Computed values

Formula, Symmetry, Case, Theory, Remark, Result
α-quartz-type GaAsO4, P3121, "interstitial Ga, in the growth that favours it most", r²SCAN with HSE06 band edges, further charges may be stable, defect formation energy at the valence band maximum (q = +3) -5.06 eV; defect formation energy at the valence band maximum (q = +2) -2.05 eV; defect formation energy at the valence band maximum (q = +1) 1.09 eV; defect formation energy at the valence band maximum (q = 0) 6.33 eV
cubic perovskite CsCaF3, Pm-3m, "interstitial F, in the growth that favours it most", r²SCAN with HSE06 band edges, -, defect formation energy at the valence band maximum (q = +1) 0.93 eV; defect formation energy at the valence band maximum (q = 0) 1.54 eV; defect formation energy at the valence band maximum (q = -1) 4.25 eV
In2TeSe4, "I4/m, tetragonal", "tellurium self-interstitial, optimal growth conditions for forming the defect", r²SCAN+rVV10 with HSE06 band edges, -, defect formation energy at the valence band maximum (q = +4) -1.85 eV; defect formation energy at the valence band maximum (q = +3) -1.37 eV; defect formation energy at the valence band maximum (q = +1) 1.01 eV; defect formation energy at the valence band maximum (q = 0) 1.91 eV; defect formation energy at the valence band maximum (q = -1) 3.96 eV; defect formation energy at the valence band maximum (q = -2) 5.17 eV
zinc-blende BP, -, "phosphorus-site nitrogen, optimal growth conditions for forming the defect", r²SCAN with HSE06 band edges, -, defect formation energy at the valence band maximum (q = 0) 3.09 eV; defect formation energy at the valence band maximum (q = -1) 5.92 eV